* rock-salt VC in Fm-3m: WC density of states at the Fermi level 0.530 states/eV per atom, mean Fermi velocity 4.913 10⁵ m/s
* In4Te2SeS in P3m1: PBE+D3(BJ) bulk modulus 26 GPa